Calculated properties

We ran ωB97M-V//ωB97X-D3(BJ) on the gas-phase dissociation SiCpH2⁻ → SiH2 + Cp⁻ (remark: not checked against measurements) and found that its dissociation energy at 0 K is 1.79 eV. When a Zn atom (bonded to 4 O; 2.81 Å from the defect) at an O vacancy (charge +2; the missing O was bonded to 1 Ga and 2 Zn; nearest metals Zn at 2.2 Å, Ga at 2.7 Å, Zn at 2.8 Å, Zn at 3.0 Å and Ga at 3.5 Å) in amorphous InGaZnO4 (cooled at 3 K/ps) is calculated with r2SCAN (remark: not checked against measurements; a learned potential made the glass; includes a lasting rearrangement of the glass; without the cell's charged background, about 0.2 eV higher per unit of positive charge; with the core hole its sign may differ), the initial-state Zn 1s binding-energy shift (relative to its element's mean in the defect-free film) is -0.26 eV and the initial-state Zn 1s binding-energy shift (relative to the same atom without the defect) is -0.22 eV. We ran HSE06 on Co on Al's site in Al8SbAs7 (F-43m) (an ordered alloy, on the 16e site with 3 As + 1 Sb neighbours at a mean 2.49 Å) (remark: less sure for a partly filled d or f shell; this method missed its lab check) and found that its transition level above valence band (0/-1) is 0.49 eV and its transition level below conduction band (0/-1) is 1.17 eV. When Bi on Al's site in RuAl (Pm-3m) (rich limits set by the pure elements or spontaneous vacancies, ignoring other compounds) is calculated with PBEsol on r2SCAN geometries (remark: not checked against measurements), the solution energy (Ru-rich, Bi from bulk Bi) is 1.46 eV and the solution energy (Al-rich, Bi from bulk Bi) is 2.71 eV. We ran LAK on r2SCAN geometries on a Ga atom (bonded to 4 O at 1.82 to 1.89 Å) in amorphous Ga-Zn-O with Ga:Zn = 1:5 (quenched structure 4, no defects) (remark: such values missed their lab check; a learned potential made the glass) and found that its quadrupole coupling C_Q of ⁷¹Ga is 18.1 MHz. When fragmentation of the vapor-phase pyridine complex ScCl3(C5H5N) on electron capture into Cl⁻ and ScCl2(C5H5N) (py: pyridine) is calculated with B2GP-PLYP-D3(BJ)//ωB97X-D3(BJ) (remark: not checked against measurements), the thermochemical threshold energy at 0 K is 1.86 eV. When CH3 adsorbed on Si-terminated tetragonal MoSi2(112) precovered with 19.4 Mo per nm² (1.24 nm² cell) is calculated with rev-vdW-DF2 (remark: the surface itself rearranges; the layer rearranges into a lower form than its reference), the shortest bond from adsorbate C to surface Mo is 2.22 Å, the shortest bond from adsorbate H to surface Mo is 2.15 Å and the longest C-H bond length within the adsorbate is 1.13 Å. When layered hexagonal (held flat) ZnO with Na on 8.33% of the cation sites and Al on 8.33% of the cation sites (stress-free, one quasi-random Zn40Na4Al4O48 cell) is calculated with r2SCAN (remark: not checked against measurements), the energy relative to the wurtzite phase is 75.4 meV per formula unit. When interstitial Cl in amorphous In-Ga-Zn oxide (In:Ga:Zn = 1:1:2) is calculated with HSE06 (relaxed in HSE06) (remark: a learned potential made the glass; not checked against measurements; a lower hop is often missed; one hop doesn't show how mobile it is), the standard deviation over sites of the lowest single-hop barrier (charge -1, Cl moves to another place) is 0.53 eV. When the reaction Si-O + H2 → Si-H + H-O of one molecule with one Si-O bond in amorphous SiO2 of low density (at one 1.64 Å bond picked for a low product, with the attacked Si bonded to 4 O, and the leaving O to 2 Si at an angle of 134° to the bond, in the product) is calculated with r2SCAN+rVV10 (remark: the glass is a bond-switching model), the Bader charge of the attacked Si is 3.12 e, the Bader charge of the leaving O is -1.46 e, the Bader charge of the molecule's attacking H is -0.64 e and the Bader charge of the transferred H is 0.65 e. When gaseous SnOI2 (name: diiodooxotin) is calculated with G0W0@ωB97X-D3(BJ)//ωB97X-D3(BJ), the binding energy of occupied level 1 (counted from the highest, with levels of like energy grouped) is 9.8 eV. We ran r2SCAN ΔSCF on r2SCAN+rVV10 geometries on a surface O atom (bonded to 2 Hf, and to Ti of the adsorbate; level with the adsorbate-free surface's top heavy atom; one of 2 alike) beside the adsorbed product of the step TiCl3* → TiCl2* + Cl* (earlier: TiCl4 dissociates at its bond to Cl) on bare monoclinic-phase HfO2 (-111) substrate (adsorbate coverage of 0.76 per nm²) (remark: its lab check passed, but had no case like this; the product may have lower forms) and found that its core-level O 1s binding energy (from the vacuum level of the adsorbate-free surface, calibrated to one measured line) is 536.19 eV, its core-level O 1s binding-energy shift (relative to the substrate's own line) is 0.70 eV, its initial-state part of the O 1s shift (relative to the substrate's own line) is 0.83 eV and its final-state (screening) part of the O 1s shift (relative to the substrate's own line) is -0.13 eV. When an O atom (bonded to 1 In, 1 Ga and 1 Zn; 2.92 Å from the defect) at an O vacancy holding one H (charge -1; as H on metal; the missing O was bonded to 2 In and 2 Zn; nearest metals In at 2.2 Å, In at 2.3 Å, Zn at 2.4 Å, Ga at 2.9 Å and Zn at 3.0 Å) in amorphous indium gallium zinc oxide with an atomic ratio of In:Ga:Zn = 2:1:3 is calculated with r2SCAN (remark: not checked against measurements; a learned potential made the glass; it may ionize in a larger cell; metals trap two of the electrons, and in HSE06 such forms are almost never as stable as charge +1; without the cell's charged background, about 0.2 eV higher per unit of positive charge; with the core hole its sign may differ), the initial-state O 1s binding-energy shift (relative to its element's mean in the defect-free film) is -0.26 eV and the initial-state O 1s binding-energy shift (relative to the same atom without the defect) is 0.07 eV. We ran r2SCAN+rVV10 on C in an interstitial position in Bi3SbTe6 (R-3m) (alloy with ordered site occupancies) and found that its distance from the C atom to its nearest neighbour, Te (charge +4) is 2.22 Å, its distance from the C atom to its nearest neighbour, Te (charge +1) is 2.08 Å and its distance from the C atom to its nearest neighbour, Te (charge -2) is 2.11 Å. We ran TASK on r2SCAN+rVV10 geometries on γ-InSe (R3m) doped with Cd on 2% of the In sites (3.4×10²⁰ cm⁻³) (bulk, supercell with neutral dopants, site next to 3 Se and 1 In in the upper (+z) half-layer, fixed undoped r2SCAN+rVV10 lattice, Wyckoff site symmetry 3m, spin-orbit coupling omitted) (remark: the same calculation in HSE06 missed its lab check; another form is close in energy, and other methods may prefer it) and found that its calculated change in the band gap on doping (between the host-like band edges) is -0.015 eV. We ran PBEsol on HSE06 geometries on a complex of a Sc-for-Al substitution and an Al monovacancy in wurtzite AlN (charge -2, spin 1/2, about C1 symmetry, nucleus: N with 4 Al at 1.89 to 1.90 Å, 2.89 Å from the atom with the most spin) and found that its isotropic ¹⁴N hyperfine coupling a is 3.11 MHz, its axial ¹⁴N hyperfine coupling b (A∥ = a + 2b) is 2.13 MHz, its quadrupole coupling eQVzz/h of ¹⁴N is -0.06 MHz and its net spin on the atom (in its Voronoi cell) is 0.039 electrons.